Computed values

## AlN(10-10), with one OH on each top Al and one H on each top N, N atom (in C6H18HfN3; bonded to 2 C and Hf; one of 3 alike) of the adsorbed product of the step O-H* + Hf(NMe2)4 → O-Hf(NMe2)3* + HNMe2, coverage 1.08 per nm²
r²SCAN ΔSCF on r²SCAN+rVV10 geometries results
remark: its lab check passed, but had no case like this; the surface is metastable, as it has a lower form; the product may have lower forms
core-level N 1s binding energy (from the vacuum level of the adsorbate-free surface, calibrated to one measured line): 401.86 eV
core-level N 1s binding-energy shift (relative to the substrate's own line): 0.07 eV
initial-state part of the N 1s shift (relative to the substrate's own line): -0.50 eV
final-state (screening) part of the N 1s shift (relative to the substrate's own line): 0.57 eV

## Br adsorbed on clean Si(100)-p(2×2) with tilted dimers, 8.5 atoms/nm², removal of one surface atom as SiBr2(g), surface unit cell of 1.18 nm²
HSE06//r²SCAN+rVV10 results
remark: not checked against measurements; a rebuilt layer, which a real surface needn't reach; an upper bound
removal energy (at the easiest site found, with any ligands taken from the surface): 0.69 eV

## Ge-Ge scission by H2O(l) (Ge model cluster: GeH2(GeH3)-GeH3), +3 explicit H2O, pure H2O, direct, no adduct, not the lowest path found
PBE0-D3(BJ)/SMD//B3LYP-D4 results
remark: this method missed its lab check; the vibrations don't confirm a saddle; ωB97M-V's barriers for Ge and SiGe are far above those from measured etch rates
Gibbs energy barrier at 25 °C (largest rise from the reactants or any minimum reached first): 170.5 kJ/mol

## low-cristobalite SiO2 (101) facet terminated by single silanols at 4.9/nm², O atom (in Cl3H2HfO3Si; bonded to H and Hf; accepting an H bond from O; one of 2 alike) of the adsorbed product of the step Hf-O-H* + SiCl4 → Hf-O-SiCl3* + HCl (earlier: HfCl4 binds at O-H and loses Cl as HCl, then H2O replaces the grafted group's Cl with OH, releasing HCl (three times)), θ = 0.61 nm⁻²
PBEsol ΔSCF on r²SCAN+rVV10 geometries results
remark: not checked against measurements; the product may have lower forms
core-level O 1s binding-energy shift (relative to O bonded to 2 H in gaseous H2O): -1.99 eV

## the gas-phase dissociative electron attachment e⁻ + ZnMe(OSiMe3) → ZnMe⁻ + OSiMe3
r²SCAN-D4//ωB97X-D3(BJ) results
remark: not checked against measurements
thermochemical threshold energy at 0 K: 3.70 eV

## Ge(110):H, reaction Si3H8(g) + H* → Si2H5* + SiH4(g) (exchange with a surface group; the molecule's Si atom gives one of its own H atoms to the leaving group, and takes the surface's) at a surface Ge atom, surface cell area 1.36 nm²
r²SCAN+rVV10 results
remark: not checked against measurements
activation barrier (from the adsorbed state): 1.76 eV
transition-state energy (relative to the separated reactants): 1.43 eV
reverse barrier (from the adsorbed products): 2.05 eV
overall barrier (largest rise from any state to a later one, desorption included): 1.76 eV

## clean (0001) facet of Ru, reaction [C3H7O]* + HfCp(NMe2)3 → NMe2* + [C3H7O]Hf(C5H5)(NMe2)2 (HfCp(NMe2)3 = (cyclopentadienyl)tris(dimethylamido)hafnium) at a full inhibitor layer of isopropanol (bound by iPrOH → C3H7O* + ½ H2; 3.8 per nm²), 1.57 nm² surface unit cell
optB88-vdW//r²SCAN+rVV10 results
remark: not checked against measurements; an unconfirmed saddle
transition-state energy (relative to the separated reactants): 0.95 eV
activation barrier (from the adsorbed state): 1.77 eV

## clean Si(001)-(2×1) with one subsurface Ge atom just below the reaction site, reaction SiH3CH3(g) → SiH2CH3* + H* (dissociative adsorption) at the two atoms of one dimer (bare Si and bare Si), surface cell area 2.36 nm²
transition-state theory on r²SCAN+rVV10 results
remark: this method missed its lab check on barriers
log10 of the rate constant of crossing the barrier in s⁻¹ (from the adsorbed state, 800 °C): 10.9
log10 of the rate constant of crossing the barrier in s⁻¹ (from the adsorbed state, 1000 °C): 11.1

## gas-phase dissociative electron attachment e⁻ + SiF2(OEt) → SiF2⁻ + OEt
B2GP-PLYP-D3(BJ)//ωB97X-D3(BJ) results
remark: not checked against measurements; a structure keeps a stray imaginary mode
thermochemical threshold energy at 0 K: 2.65 eV

## amorphous 2:3:1 indium-gallium-zinc oxide, Zn atom (bonded to 5 O; 3.53 Å from the defect) at an O vacancy (charge 0; the missing O was bonded to 1 In and 3 Ga; nearest metals In at 1.8 Å, Ga at 2.0 Å, Ga at 2.3 Å, Ga at 2.3 Å and Zn at 3.5 Å)
DFT-r2SCAN results
remark: such values missed their lab check; a learned potential made the glass; the sign means little, as η is near 1
quadrupole coupling C_Q of ⁶⁷Zn: 19.9 MHz
field-gradient asymmetry η: 0.98

## RbBi2 [Fd-3m], r2SCAN structure
LAK + Boltzmann transport with a constant mean free path results
remark: the same calculation in r2SCAN missed its lab check; without dispersion, so weakly bound layers or chains may lie too far apart
apparent carrier density from the size of the mean Hall coefficient at 295 K: 11.4 ×10²² cm⁻³
Hall mobility at 295 K per nm of mean free path: 0.378 cm²/(V s)

## gaseous ZnMe(NEt2)⁻, doublet, anion of: (diethylamido)(methyl)zinc
ωB97X-D3(BJ) results
remark: the ion is at best metastable
zero-point energy: 4.664 eV

## gaseous AlMe(NMe3), name: methyl(trimethylamine)aluminium
binary-encounter-Bethe (BEB) theory on Hartree-Fock orbitals with an ωB97M-V threshold results
remark: not checked against measurements
total electron-impact ionization cross section at 50 eV: 17.1 Å²
total electron-impact ionization cross section at 70 eV: 17.5 Å²
total electron-impact ionization cross section at 100 eV: 16.6 Å²
total electron-impact ionization cross section at 200 eV: 12.8 Å²
total electron-impact ionization cross section at 500 eV: 7.32 Å²
total electron-impact ionization cross section at 1000 eV: 4.40 Å²

## W(110) (bare) against a-Si3N4 terminated by NH2 at 4.3 per nm² and NH at 4.3 per nm², initial uptake of tricarbonyl(cycloheptatriene)molybdenum after the inhibitor (dimethylamino)trimethylsilane (100 Pa; a layer with a one-molecule gap in each cell wherever it stays), precursor partial pressure 10 Pa
transition-state theory on rev-vdW-DF2//r²SCAN+rVV10 (no better than guessing on published processes) results
remark: this method missed its lab check on sticking probabilities; first steps on ideal surfaces, not a film's selectivity; one patch of a glass that a learned potential made; the slab has a lower form; this approach missed its lab check on selectivity; uptake on W(110) may be too high
log10 of the uptake rate on W(110) over that on Si3N4 (150 °C): 15.4
log10 of the uptake rate on W(110) over that on Si3N4 (250 °C): 13.5
log10 of the uptake rate on W(110) over that on Si3N4 (350 °C): 12.2

## face-centered cubic Co, silicon substitutional (SiCo)
DFT-PBEsol results
remark: the same calculation in RPBE missed its lab check
isotropic principal value of the elastic dipole (positive if it expands the crystal): -1.0 eV

## the gas-phase dissociation Mo(C2H4)(CO)2⁻ → Mo(CO)2⁻ + C2H4
ωB97M-V//ωB97X-D3(BJ) results
remark: not checked against measurements
dissociation energy at 0 K: 1.74 eV

## tetragonal LaC2 [I4/mmm], r2SCAN structure
r²SCAN + Boltzmann transport with a constant relaxation time results
remark: this method missed its lab check on Hall coefficients for a constant mean free path
ordinary weak-field Hall coefficient at 295 K (negative if electron-like) (field along a): -3.08 ×10⁻¹⁰ m³/C
ordinary weak-field Hall coefficient at 295 K (negative if electron-like) (field along c): -2.34 ×10⁻¹⁰ m³/C
ordinary weak-field Hall coefficient at 295 K (negative if electron-like) (averaged over directions): -2.83 ×10⁻¹⁰ m³/C

## antipolar o-HfO2 (201) film (Pbca, freestanding, 5 cation layers thick), indexing cell: 10.0 × 5.2 × 5.0 Å, adsorbates: none
r²SCAN+rVV10 results
remark: not checked against measurements; it may have no barrier to the lower form; only metastable; the k-mesh can miss a band edge
electron affinity (from the bulk band edge, face with the higher vacuum level): 2.25 eV
electron affinity (from the bulk band edge, face with the lower vacuum level): 1.92 eV

## Sn-doped β-Ga2O3 (C2/m, 2.5% of Ga sites substituted, 9.5×10²⁰ cm⁻³), periodic supercell, dopant charge state q = 0, site next to 6 O, undoped r2SCAN cell parameters, SOC not included
DFT-r2SCAN results
remark: the same calculation in HSE06 missed its lab check
optical effective mass along a (undoped host with as many electrons in rigid bands): 0.436 m_e
optical effective mass along b (undoped host with as many electrons in rigid bands): 0.424 m_e
optical effective mass normal to a and b (undoped host with as many electrons in rigid bands): 0.417 m_e

## SiCl4 adsorbed on GaN(10-10), with one NH2 on each top Ga and one H on each top N, coverage 1.01 per nm², intact
r²SCAN+rVV10 results
remark: not checked against measurements; at best metastable, as a reacted form is lower in r2SCAN+rVV10
adsorption energy (negative if bound): -1.20 eV

## polar orthorhombic (Pca21) Hf0.5Zr0.5O2 with Gd on 6.25% of the cation sites and Ta on 6.25% of the cation sites, 0 GPa, Hf14Zr14Gd2Ta2O64 quasirandom supercell, single configuration
r²SCAN+rVV10 results
remark: not checked against measurements
mean optical permittivity: 4.92

## H at the Σ3 (112)[1-10] symmetric tilt grain boundary in fcc Rh, one solute atom per 0.71 nm²
DFT-r2SCAN results
remark: only its sign was checked against measurements
Rice-Wang change in the work of separation per solute atom (negative if embrittling) (solute left where the cleavage finds it): -0.52 eV
change in the work of separation per area (solute left where the cleavage finds it): -0.12 J/m²

## perovskite polymorph of SrTiO3, (001) epitaxial film at a biaxial misfit strain of -3%, I4cm phase
r²SCAN+rVV10 results
remark: not checked against measurements
strain energy relative to the stress-free cell: 95.9 meV per formula unit
mean in-plane stress (positive if tensile): -9.1 GPa

## gas-phase conversion of TaF5 to Ta(SiHCl2)F4 via silylation by SiH2Cl2 with release of HF
ωB97X-D3(BJ) results
H-F distance (new bond in the second product): 0.93 Å
H-F Mayer bond order (new bond in the second product): 0.97